Within DFT (LDA), TiPd3(100) surface (I4/mmm) (5.8 Å film) is found to have a D(E) averaged from about 0.2 eV below to about 0.2 eV above E_F of 0.907 states/eV per atom.
The (100) surface of SrIr2In2 (I4/mmm) (9.0 Å film) was studied in DFT (LDA) (remark: doubtful), where its D(E) averaged from about 0.2 eV below to about 0.2 eV above E_F equals 0.464 states/eV per atom.
Within rev-vdW-DF2, Ti3Nb2C2N3 (I4/mmm) is found to have a D(E) averaged from about 0.2 eV below to about 0.2 eV above E_F of 0.398 states/eV per atom.
Within rVV10, a nanosheet of WReS4 (Pmmn) (1 layer) is found to have a D(E) averaged from about 0.2 eV below to about 0.2 eV above E_F of 0.528 states/eV per atom.